First-principles data

With r²SCAN, we obtain for the Zn interstitial in zinc-blende boron nitride (uncharged) an on-site force constant of Zn (softest direction) of 25.5 eV/Å², an on-site force constant of Zn (intermediate direction) of 31.7 eV/Å² and an on-site force constant of Zn (stiffest direction) of 34.5 eV/Å².